Calculated properties

We ran GGA-PBEsol on perovskite SrTiO3 with 1 Zr for Ti in 4 formula units ((001) film clamped to the lattice of LaNiO3, space group P4) (remark: not checked against measurements; for one orientation of the dopants) and found that its strain energy relative to the stress-free cell is 117.9 meV per formula unit, its mean in-plane stress (positive if tensile) is -10.0 GPa and its imposed biaxial strain (positive if tensile) is -3.84 %.

When In-Ga-Zn-O in the amorphous phase, cation composition In:Ga:Zn = 1:4:1 is calculated with DD-PBE0 (remark: a learned potential made the glass), the electronic dielectric constant is 3.40.